Calculated properties

According to PBE, EuSnN2 [P3m1, No. 156] ((10-10) in-plane biaxial strain of -2%) has a net magnetic moment μ of 1.6 μB/atom.